Calculated properties

formula, symmetry, system, method, surface energy [J/m²]
PdNiSi2, Pmc21, "(010) surface, 17.8 Å film", DFT (r2SCAN), 1.90